Simulation summary

cubic Ca (100) grown on cubic IrP3 (100) by r2SCAN+rVV10 => shortest distance across 2.73 Å, interface dipole -2.50 eV
α-Al (110) grown on tetragonal BAsO4 (100) by r2SCAN+rVV10 => shortest distance across 1.74 Å, interface dipole -1.10 eV
fcc Cu (100) grown on orthorhombic ScAlN2 (010) [wurtzite (10-10)] by r2SCAN+rVV10 => shortest distance across 2.00 Å, interface dipole 2.08 eV
trigonal Pr2O2S (0001) grown on cubic Si (111), lattice match 2 by r2SCAN+rVV10 => shortest distance across 1.69 Å